Computed values

Compound  Space group  System  experiment  Theory  Remark  Result
LaNbPO(100) surface  P4/nmm, no. 129  8.0 Å film  -  r²SCAN  -  mean distance to the nearest neighbour 2.389 Å; distance between the film's outermost nuclei 6.122 Å; shortest distance between two atoms 2.268 Å
YScN2  I41/amd  (110) surface, 9.9 Å film  -  r²SCAN  -  ionization potential 3.2 eV
tin disulfide  Pa-3, no. 205  -  SnS2 (hexagonal, P-3m1): formation enthalpy = -153.6 kJ/mol, or -0.5307 eV/atom (298.15 K)  SevenNet-0 (machine-learned potential)  -  energy of formation -0.1 eV per atom
Pd7AlGe2  I4/mmm, no. 139  -  -  r²SCAN  -  lattice constant a 4.001 Å; lattice constant c 19.49 Å; density 9.763 g/cm³; mean distance to the nearest neighbour 2.541 Å; shortest distance between two atoms 2.482 Å
TiPd4Al3(11-20) surface  R-3m, no. 166  4.3 Å film  -  WC  doubtful: it includes the strain energy of another functional's geometry  surface energy 1.6 J/m²
La5Ag2Sb  I4/mcm, no. 140  copper incorporated on the silver sublattice (CuAg), 1 in 8  -  vdW-DF2  doubtful: it includes the strain energy of another functional's geometry  substitution energy 0.1 eV
CoGe2  C2/m  (100) surface, 7.2 Å film  bulk CoGe2 (phase not stated): band gap = 0 eV (metallic, no gap)  HSE06  -  calculated band gap 0.0 eV
V4Mo(0001) surface  R-3m, no. 166  17.4 Å film  -  vdW-DF2  -  density of states within about 0.2 eV of the Fermi level 1.500 states/eV per atom
Co2FeNi  Pmm2, no. 25  -  -  BEEF-vdW  -  density of states within about 0.4 eV of the Fermi level 1.059 states/eV per atom; spin polarisation near the Fermi level -64.95 %; largest spin moment on one atom 2.570 μB
MgAu6Ge  P4/mmm, no. 123  arsenic incorporated on the germanium sublattice (AsGe), 1 in 4  -  HSE06  -  substitution energy 0.0 eV
BaMg2AgSi  I4mm  (100) surface, 9.1 Å film  -  r²SCAN  -  mean distance to the nearest neighbour 2.807 Å; distance between the film's outermost nuclei 6.839 Å; shortest distance between two atoms 2.571 Å
Si4C  C2  -  Si0.8C0.2 (alloy, amorphous): band gap = 2.0 eV (film, plasma-deposited from SiH4 and C2H4)  PBEsol  -  calculated widest gap near the Fermi level 0.367 eV; calculated gap between filled and empty levels 0.367 eV
Zn3Se2Te  Imm2  I substituting for Se, 1 in 10  -  r²SCAN  -  substitution energy 2.2 eV
PtPdNi2Si2Ge2  Pm, no. 6  -  -  LAK  doubtful: it includes the strain energy of another functional's geometry  energy of mixing from PtPdNi2Ge4 and PtPdNi2Si4 in the Pm structure 13.91 meV/atom
NaAgGa2Te4  I-42m, no. 121  -  -  PBEsol  -  shear modulus (Hill average) 9.00 GPa; Young's modulus (Hill average) 24.99 GPa; elastic constant C11 43.11 GPa; elastic constant C12 34.28 GPa; elastic constant C13 31.26 GPa; elastic constant C33 58.79 GPa
BaPd2GeAs  I4/mmm  neutral Ge-on-As antisite, 30-atom cell, from the pure elements  -  HSE06  doubtful: it includes the strain energy of another functional's geometry  defect formation energy 0.6 eV